Formula; Symmetry; Method; Result
Y2Pt2In; Cmmm; r²SCAN; energy of formation -1.15 eV per atom
Ca₂ZnSi₃; Fmmm, no. 69; r²SCAN; "mean Bader basin volume (Ca) 14.3 Å³; mean Bader basin volume (Zn) 20.4 Å³; mean Bader basin volume (Si) 25.0 Å³"